Simulation summary

LC-ωPBE-D3(BJ)/SMD//B3LYP-D4 predicts that Si-O scission by HF (aqueous, HSQ cluster model SiH3-OSiH3) (1 M etchant, 3 more waters treated explicitly, associative channel) (remark: this method missed its lab check; no saddle was found, so a constrained structure stands in for it) has a ΔG(TS3, Si–O cleavage) vs. separated reactants at 25 °C of 29.9 kJ mol⁻¹.